Calculated properties

Na₂Dy₂B₂TeO₁₀ (P2₁/c) was studied in DFT (r2SCAN), where its Dy 5d electron count per atom (filled states) equals 1.2, its dysprosium 5d band centre (filled states only, valence band top at zero) equals -2.77 eV, its B 2p electron count per atom (filled states) equals 1.1, its boron 2p band centre (filled states only, valence band top at zero) equals -4.05 eV, its Te 5s electron count per atom (filled states) equals 0.7 and its tellurium 5s band centre (filled states only, valence band top at zero) equals -9.49 eV. Sr₂IrAgC (P4/mmm) was studied in DFT (r2SCAN), where its Ir 5d electron count per atom (filled states) equals 8.0, its centre of gravity of the occupied Ir 5d states with respect to the Fermi energy equals -2.55 eV, its Ag 4d electron count per atom (filled states) equals 9.9, its centre of gravity of the occupied Ag 4d states with respect to the Fermi energy equals -4.80 eV, its C 2p electron count per atom (filled states) equals 3.6 and its centre of gravity of the occupied C 2p states with respect to the Fermi energy equals -3.19 eV.